| formula | space group | system | method | binding energy (positive if they attract) (Al_Hf(0) + Ti_Hf(0) → Al_Hf–Ti_Hf(0)) [eV] | binding energy (positive if they attract) (Al_Hf(-1) + Ti_Hf(0) → Al_Hf–Ti_Hf(-1)) [eV] | binding energy (positive if they attract) (Al_Hf(-1) + Ti_Hf(-1) → Al_Hf–Ti_Hf(-2)) [eV] | binding energy (positive if they attract) (Al_Hf(-1) + Ti_Hf(-2) → Al_Hf–Ti_Hf(-3)) [eV] |
|---|---|---|---|---|---|---|---|
| monoclinic HfO2 | P21/c | Al on Hf's site next to Ti on Hf's site | HSE06 | 0.16 | 0.13 | -0.12 | -0.20 |